Simulation summary

formula; system; theory; remark; optical permittivity along a; optical permittivity along b; optical permittivity along c
rutile-phase TiO₂ containing 2 Ga in place of Ti and 1 vacant O site per 12 formula units; lowest arrangement found, stress-free, space group Pmm2, the ideal rutile cell's axes a ≤ b; PBEsol; "the same calculation in PBEsol on the r2SCAN+rVV10 structure missed its lab check; its symmetry isn't settled"; 6.29; 6.29; 7.57
perovskite SrTiO3 with 2 Sn for Ti in 8 formula units; one quasi-random cell, stress-free, space group Cmc21, pseudocubic axes a ≤ b ≤ c; PBEsol on r2SCAN+rVV10 geometries; "this method missed its lab check; its symmetry isn't settled"; 5.45; 5.56; 5.56
Zr-doped SrTiO₃ perovskite (2 Zr replacing Ti per 8 f.u.); monoclinic Cc, single special quasirandom structure at zero stress, pseudocubic axes a ≤ b ≤ c; PBEsol on r2SCAN+rVV10 geometries; this method missed its lab check; 5.67; 5.67; 5.37
8-formula-unit perovskite SrHfO₃ cell containing 2 Y in place of Sr and 1 vacant Sr site; lowest-energy configuration found, zero stress, space group Pm, pseudocubic axes with a ≤ b ≤ c; PBEsol on r2SCAN+rVV10 geometries; this method missed its lab check; 4.39; 4.42; 4.50
Zr-doped rutile TiO₂ (1 Zr replacing Ti in 8 formula units); (110) thin film strained to match RuO₂ in plane, space group C2, a ≤ b in the ideal rutile setting; LDA; "the same calculation in PBEsol on the r2SCAN+rVV10 structure missed its lab check; functionals give different space groups; for one orientation of the dopants"; 7.28; 7.28; 8.24
Zr-doped rutile TiO₂ (1 Zr replacing Ti in 8 formula units); (001) layer, +2% equibiaxial strain, C2 space group, rutile aristotype axes a ≤ b; LDA; the same calculation in PBEsol on the r2SCAN+rVV10 structure missed its lab check; 6.61; 6.61; 8.16
Ruddlesden-Popper Sr3Ti2O7 with 4 Ba for Sr in 2 formula units; lowest arrangement found, stress-free, space group Fmm2, the ideal Ruddlesden-Popper cell's axes a ≤ b; PBEsol; the same calculation in PBEsol on the r2SCAN+rVV10 structure missed its lab check; 5.57; 5.57; 5.39
anatase TiO₂:B,F (1 B replacing Ti, 1 F replacing O, 8-formula-unit cell); minimum-energy configuration among those examined, symmetry P1, at zero applied stress, ideal anatase axes ordered a ≤ b; PBEsol on r2SCAN+rVV10 geometries; this method missed its lab check; 5.98; 5.61; 5.73
GdAlO₃ in its perovskite form; relaxed to zero stress, Pnma symmetry, referred to the pseudocubic cell with a ≤ b ≤ c; LDA; the same calculation in PBEsol on the r2SCAN+rVV10 structure missed its lab check; 4.18; 4.32; 4.32
LaYO₃ in its perovskite form; relaxed to zero stress, Pnma symmetry, referred to the pseudocubic cell with a ≤ b ≤ c; LDA; the same calculation in PBEsol on the r2SCAN+rVV10 structure missed its lab check; 4.76; 4.76; 4.49
TiO₂ in the rutile structure with Mg on 2 of the Ti sites and vacancies on 2 of the O sites in 8 formula units; lowest-energy configuration found, relaxed to zero stress, space group P1, parent rutile axes with a ≤ b; PBEsol; "the same calculation in PBEsol on the r2SCAN+rVV10 structure missed its lab check; the rutile cell is probably only metastable"; 5.01; 5.12; 5.23
perovskite SrTiO3 with 1 La for Sr and 1 Al for Ti in 4 formula units; lowest arrangement found, (111) film clamped to the lattice of SrRuO3, space group P1, pseudocubic axes a ≤ b ≤ c; PBEsol on r2SCAN+rVV10 geometries; "this method missed its lab check; for one orientation of the dopants"; 5.67; 5.77; 5.74
BaSnO₃ in its perovskite form; coherently strained (001) film, biaxial ε_∥ = +1%, P4/mmm symmetry, referred to pseudocubic axes with b ≥ a; PBEsol on r2SCAN+rVV10 geometries; this method missed its lab check; 5.07; 5.07; 5.03
(Al, H) co-doped anatase TiO₂ (1 Al_Ti + 1 H_i in 16 f.u.); minimum-energy configuration among those examined, symmetry P1, at zero applied stress, ideal anatase axes ordered a ≤ b; PBEsol; the same calculation in PBEsol on the r2SCAN+rVV10 structure missed its lab check; 6.57; 6.49; 5.96
(111) superlattice composed of the perovskites SrTiO₃ and CaTiO₃; 3/1 cation-layer repeat, stress σ = 0, SG P1, axes a_pc ≤ b_pc ≤ c_pc; PBEsol on r2SCAN+rVV10 geometries; this method missed its lab check; 6.13; 6.12; 6.16
Ca-doped SrZrO₃ perovskite (6 Ca replacing Sr per 8 f.u.); single SQS, zero stress, space group P21/m, pseudocubic axes a ≤ b ≤ c; PBEsol; the same calculation in PBEsol on the r2SCAN+rVV10 structure missed its lab check; 4.64; 4.69; 4.72